DFT results

DFT-r2SCAN predicts that InP has an explicit (electron-phonon) part of the temperature derivative of the energy gap at 300 K of -0.29 meV/K, a fixed-lattice el-ph contribution to ΔEg(ZPR) of -46 meV and an explicit electron-phonon contribution to the Eg shift at 300 K (zero-point plus thermal) of -111 meV.